Calculations on a 3-atom Ag nanocluster on the CH3-capped Si(111) surface, one CH3 per top Si atom (lowest total energy among the structures sampled, no cluster-surface reaction) with DFT (PBEsol) (remark: the same calculation in r2SCAN+rVV10 missed its lab check) yield a −E_form per atom of the adsorbed cluster, relative to isolated adatoms (positive = stable) of 1.03 eV, an excess energy per atom relative to the bulk metal of 1.92 eV and an average binding energy per atom of the supported cluster, free-atom reference (positive = bound) of 1.17 eV.
Calculations on a 3-atom Ni cluster on a free monolayer of MoS2, with one top S in 16 missing (lowest form found, unreacted with the surface) with rev-vdW-DF2 (remark: the same calculation in r2SCAN+rVV10 missed its lab check; each separated part has a vacancy of its own) yield a −E_form per atom of the adsorbed cluster, relative to isolated adatoms (positive = stable) of -0.42 eV and an energy required to detach a single atom from the cluster onto the bare surface as an isolated adatom of -0.13 eV.